Computed values

Pd1 Pt1 Ti2 (space group Pmm2, no. 25) by EAM (force field) -> arithmetic mean of the Voigt and Reuss shear moduli 35.44 GPa, E_VRH 98.67 GPa, Poisson's ratio (Hill) 0.392, longitudinal sound speed in the polycrystalline material 4.453 km/s, isotropic aggregate VS 1.876 km/s, Debye characteristic temperature from elastic data 248.7 K
In4TeSe2S (space group P3m1), P3m1 order with 12% unlike pairs by DFT (LDA) (remark: doubtful: it includes the strain energy of another functional's geometry) -> enthalpy of formation -0.46 eV per atom